DFT results

* yttrium magnesium selenide Y2MgSe4 (Fd-3m, #227): r²SCAN+rVV10 bulk over shear modulus 2.80, longitudinal sound speed 4.40 km/s, transverse sound speed 2.16 km/s, mean sound speed 2.43 km/s, Debye temperature 239 K, minimum lattice thermal conductivity 0.53 W/(m K)
* intermetallic WRu2Be (Fm-3m, #225): r2SCAN formation energy -0.24 eV/atom